1. ordered Mg0.5Cd0.5I2 (P2/m, monoclinic): DFT (LDA) bulk modulus K 23 GPa
2. LaNi3Zn2 (Cmcm, orthorhombic): DFT-PBEsol bulk modulus K 92 GPa
3. SrCaGeO4 (Cmcm, orthorhombic): MACE-MPA-0 (machine-learned potential) bulk modulus K 130 GPa
4. Rb3Na6Sb2AsO12 (I222, orthorhombic): MACE-MPA-0 (machine-learned potential) bulk modulus K 36 GPa